DFT results

| Crystal | System | Method | Remark | Result |
|---|---|---|---|---|
| shorted LaNiO₃(001)/KNbO₃(001)/LaNiO₃(001) MFM stack (tetragonal P4mm ferroelectric, NiO₂ electrode termination) | tFE = 17 cation layers, KO-terminated, cubic perovskite LaNiO₃ strained to the FE lattice, sharp interfaces, single domain | PBEsol on r2SCAN+rVV10 geometries | the same calculation in HSE06 missed its lab check; sensitive to spin; carriers spilled into the film in r2SCAN+rVV10, so barriers and fields reflect a pinned band edge, not the interface | electron barrier (interface that the polarization points away from) 1.71 eV; electron barrier (interface that the polarization points toward) 1.11 eV; hole barrier (interface that the polarization points away from) -0.16 eV; hole barrier (interface that the polarization points toward) 0.44 eV |
| product adduct of the vapor-phase abstraction step TiI₄ + CH₃ → TiI₃ + CH₃I | total electron spin 1/2 | ωB97X-D3(BJ) | - | entropy at 298 K and 1 bar relative to the separated reactants -111.9 J/(mol K); total Hirshfeld charge on the first reactant's atoms -0.11 e; net spin population on the first reactant's atoms 0.99 |
| monoclinic ZrO₂(1̄11), hydroxylated (4.5 bridging OH per nm²) | MoCl5 adsorbed on a full inhibitor layer of butylphosphonic acid (bound by BuPO3H2 + OH* → PC4H10O3* + H2O; 4.5 per nm²), less one molecule per cell,, A = 1.33 nm², P = 10 Pa | transition-state theory on rev-vdW-DF2//r2SCAN+rVV10 | not checked against measurements; the reference layer relaxed to a lower form; with estimated vibrations | log10 of the equilibrium fractional coverage by the intact molecule, ignoring reactions (400 °C) -8.9 |
| Ru(0001) surface with a 1/4 ML p(2×2) oxygen adlayer in hcp hollow sites | surface Ru atom (bonded to 9 Ru, and to O of the adsorbate; 1.2 Å below the adsorbate-free surface's top heavy atom) beside intact adsorbed O3, coverage 0.99 × 10¹⁴ cm⁻² | r2SCAN+rVV10 | at best metastable, as a reacted form is lower | shortest bond length Ru-Ru 2.59 Å; longest bond length Ru-Ru 2.72 Å; bond length Ru-O (to the adsorbate) 1.95 Å |